DFT results

[DFT-r2SCAN] ZrMo2Al4 (space group No. 139), (101) face: electron work function = 4.6 eV